Calculated properties

r²SCAN run on YAlO3 [Pnma] finished: strain ε at the optimal simple lattice match with Si(001) = 4.4 %